Computed values

Compound & Symmetry & Case & Method & Remark & Result \\
\hline
Mg2CoF6 & R3 & at 600 K & r2SCAN+U & - & third-order force as a percentage of the second-order force for classical thermal displacements 28; % of heat-carrying phonon scattering from 4ph processes 10; coherences' conductivity κ$_{C}$ as a percentage of total lattice thermal conductivity 20 \\
zinc aluminate spinel & - & - & r²SCAN & - & largest ω$_{LO}$ among the polar modes 830 cm⁻¹ \\
LiMnO2 & Pmmn & - & r2SCAN+U & - & magnetic moment 0.00 μB per atom \\
LiCeP4O12 & C2/c & - & r2SCAN+U & without LO-TO splitting & ω$_{max}$(Γ) 1310 cm⁻¹ \\